crystal	symmetry	functional	density of states within about 0.4 eV of the Fermi level [states/eV per atom]
orthorhombic chromium monoboride	-	LDA	0.707
RuCo2Al3	P4/mmm	r²SCAN	0.419
Ba$_{4}$BiSe$_{2}$	I4$_{1}$/amd	r²SCAN+D3(BJ)-ATM	0.647
ZrMoHfTaC$_{2}$N$_{2}$	C2/m	optPBE-vdW	0.339